Computed values

Ra2Ta2O7 in Cmcm was studied in r²SCANh, of the electrons alone, at long wavelengths, where its birefringence equals 0.129 and its refractive index equals 2.043.
Within Meep, on r²SCAN, Fe7Al3 in C2/m is found to have a wire-grid extinction ratio at 365 nm of 24.9 dB and a wire-grid transmittance at 365 nm of 66 %.
LaNi2B2 in I4/mmm was studied in r2SCAN, where its magnetic moment equals 0.00 μB/atom.
Na3Sr2TaO6 in C2/m was studied in PBE0, where its theoretical band gap equals 5.98 eV.
Sn3Ti2 in #64 was studied in r²SCAN, from the Fermi surface, where its mean plasma frequency equals 2.21 eV.
Within r2SCAN, Y2NiZn in Amm2 is found to have a volume of 21.8 Å³/atom.
3R-molybdenum disulphide in #160 was studied in HSE06, where its theoretical least direct gap equals 2.14 eV and its theoretical band gap with spin-orbit coupling equals 1.39 eV.
Within r²SCAN+U+rVV10, Cu2PbO2 in #15 is found to have a shear modulus of 20 GPa and a Young's modulus of 55 GPa.
Within Boltzmann equation in r²SCAN, CuZn2AlTe4 in I-42m is found to have a share of the lattice thermal conductivity that is tunnelling between modes at 300 K by the Boltzmann equation in r2SCAN of 0.90 %, a ratio of the best direction's lattice thermal conductivity to the worst's at 300 K by the Boltzmann equation in r2SCAN of 1.01, a lattice thermal conductivity in r2SCAN at 300 K in the worst direction of 11.22 W/(m K), a mean width of the phonons, as a share of their frequency, at 300 K by the Boltzmann equation in r2SCAN of 1.04 % and a mean lattice thermal conductivity at 300 K by the Boltzmann equation in r2SCAN of 11.26 W/(m K).
Cd2MoO4(SeO3) in P21 was studied in r2SCAN, where its theoretical band gap equals 3.99 eV.
Within r²SCAN+rVV10, GaIn7Sb8 in #216 is found to have a free path beyond which half of the heat is carried at 300 K by the Boltzmann equation in r2SCAN of 270.4 nm and a share of the heat-carrying phonons' scattering that is by four-phonon collisions at 300 K by the Boltzmann equation in r2SCAN of 22.7 %.
Within r²SCAN's bands fitted to HSE06's (with spin-orbit coupling), CsTe4Se2 in P1 is found to have a band gap of the bands used, in HSE06 with spin-orbit coupling of 1.13 eV.
Within phonons alone in PBEsol, at 300 K, CuZr3C in #63 is found to have a mean free path of electrons at 300 K of 5.0 nm.
BeZn4S5 in #119 was studied in HSE06, where its magnetic moment equals 0.00 μB/atom.
triclinic neodymium orthoborate was studied in r2SCAN, where its lattice thermal conductivity in its best direction at 300 K by the Boltzmann equation in r2SCAN equals 3.31 W/(m K).
Within r2SCAN, FeMoTa4 in #123 is found to have a density of 14.80 g/cm³, an energy above competing phases of 17 meV/atom, a cohesive energy of 7.12 eV/atom and a states at Fermi level of 0.57 per eV per atom.
Within r2SCAN, Ho4BS3 in #166 is found to have a density of 7.83 g/cm³, an energy above competing phases of 118 meV/atom and a states at Fermi level of 0.37 per eV per atom.
Within r²SCAN+rVV10, orthorhombic silicon diselenide is found to have a lattice thermal conductivity in its best direction at 300 K by the Boltzmann equation in r2SCAN of 15.14 W/(m K).
Within Ziman's formula (on r²SCAN's electron-phonon coupling, with PBEsol's spin-orbit correction), MoTaC in #12 is found to have a rise of the phonon-limited resistivity with temperature at 300 K in r2SCAN, with any correction for spin-orbit coupling of 0.420 % per K.
Within r2SCAN, ZnK2Te2 in #72 is found to have an electronic permittivity of 4.54.
MnMgTe2 in #122 (temperature: 300) was studied in HSE06 (remark: without scattering by spins), where its lattice thermal conductivity in its best direction at 300 K by the Boltzmann equation in HSE06 equals 12.18 W/(m K), its mean lattice thermal conductivity with one isotope of each element at 300 K by the Boltzmann equation in HSE06 equals 12.41 W/(m K), its lattice thermal conductivity along a at 300 K by the Boltzmann equation in HSE06 equals 12.18 W/(m K), its lattice thermal conductivity along b at 300 K by the Boltzmann equation in HSE06 equals 12.18 W/(m K) and its lattice thermal conductivity along c at 300 K by the Boltzmann equation in HSE06 equals 11.81 W/(m K).
Within r2SCAN, PrSr2SbO6 in #14 is found to have a volume of 14.9 Å³/atom.
Within r2SCAN, InAg2Mg in #225 is found to have a bulk modulus of 80 GPa.
Mg3FeO4 in C2/m was studied in r²SCAN+U, where its theoretical band gap equals 2.48 eV.